Calculated properties

compound & space group & case & method & result \\
\hline
rhombohedral Ge5 Hf1 N8 & R-3m & neutral interstitial H, cell size N$_{atoms}$ = 28 & HSE06 & calculated widest gap near the Fermi level 2.107 eV; calculated gap between filled and empty levels 0.000 eV \\
cubic Bi1 In4 Sb3 Sn4 & P-43m & - & rMS-RPBEl & volume 32.3 Å³ per atom \\